Calculated properties

Q: What does r²SCAN+D3(BJ)-ATM give for a (001)-oriented orthorhombic YPdAl surface (film thickness 7.7 Å)?
A: The workfunction is 3.22 eV.